Computed values

According to transition-state theory on ωB97M-V//r2SCAN+rVV10, bis(tert-butylimido)bis(dimethylamido)molybdenum adsorbed on hydroxylated m-ZrO2(-111) slab carrying 4.5 bridging OH per nm² (1.33 nm² cell, gas at 10 Pa) (remark: not checked against measurements; includes a rearrangement of the surface) has a lg θ_eq for molecular adsorption at 250 °C, with no reactions considered of 0.0.

At the transition-state theory on rev-vdW-DF2//r2SCAN+rVV10 level, HfCl4 adsorbed on a full inhibitor layer of bis(dimethylamino)dimethylsilane (bound by SiMe2(NMe2)2 → SiC4H12N* + C2H6N*; 1.3 per nm²) on bare C54-TiSi2(001) (1.57 nm² cell, gas at 10 Pa) (remark: not checked against measurements; it binds more strongly between the inhibitors; the slab has a lower form; with estimated vibrations) shows a lg θ_eq for molecular adsorption at 250 °C, with no reactions considered of -11.6.

At the transition-state theory on ωB97M-V//r2SCAN+rVV10 level, tetrakis(tert-butoxo)hafnium adsorbed on a full inhibitor layer of bis(dimethylamino)dimethylsilane (bound by SiMe2(NMe2)2 + H* → SiC4H12N* + C2H7N; 1.7 per nm²) on amorphous HfO2 with 6.7 OH per nm² (1.19 nm² cell, gas at 10 Pa) (remark: not checked against measurements; crowded by its periodic images; one patch of a glass that a learned potential made; with estimated vibrations) shows a lg θ_eq for molecular adsorption at 250 °C, with no reactions considered of -4.7.

At the transition-state theory on r2SCAN+rVV10 level, bis(ethylcyclopentadienyl)ruthenium adsorbed on a full inhibitor layer of 1,2,4-triazole (bound by triazole + OH* → C2H2N3* + H2O; 3.4 per nm²), less one molecule per cell, on a-SiO2 with a surface OH coverage of 4.1 per nm² (1.45 nm² cell, gas at 10 Pa) (remark: not checked against measurements; one patch of a glass that a learned potential made; the slab has a lower form; with estimated vibrations) shows a lg θ_eq for molecular adsorption at 250 °C, with no reactions considered of -6.6.

At the transition-state theory on r2SCAN+rVV10 level, 1-hexene adsorbed on a-Si3N4 with an areal density of 4.3 per nm² for NH2 and 4.3 per nm² for NH (1.16 nm² cell, gas at 10 Pa) (remark: not checked against measurements; one patch of a glass that a learned potential made; the slab has a lower form) shows a lg θ_eq for molecular adsorption at 250 °C, with no reactions considered of -7.2.

According to transition-state theory on rev-vdW-DF2//r2SCAN+rVV10, bis(ethylcyclopentadienyl)ruthenium adsorbed on a full inhibitor layer of (dimethylamino)trimethylsilane (bound by SiMe3(NMe2) → SiC5H14N* + ½ H2; 2.0 per nm²), less one molecule per cell, on clean cobalt (0001) surface (1.47 nm² cell, gas at 10 Pa) (remark: not checked against measurements; with estimated vibrations) has a lg θ_eq for molecular adsorption at 250 °C, with no reactions considered of -4.3.

According to transition-state theory on rev-vdW-DF2//r2SCAN+rVV10, tetrakis(dimethylamido)hafnium adsorbed on a full inhibitor layer of pivalic acid (bound by tBuCOOH → C5H9O2* + ½ H2; 3.8 per nm²), less one molecule per cell, on clean ruthenium (0001) surface (1.57 nm² cell, gas at 10 Pa) (remark: not checked against measurements; with estimated vibrations) has a lg θ_eq for molecular adsorption at 250 °C, with no reactions considered of -8.0.

According to transition-state theory on rev-vdW-DF2//r2SCAN+rVV10, MoF6 adsorbed on bare Cu(100) (1.01 nm² cell, gas at 10 Pa) (remark: this method missed its lab check on desorption) has a lg θ_eq for molecular adsorption at 250 °C, with no reactions considered of -1.0.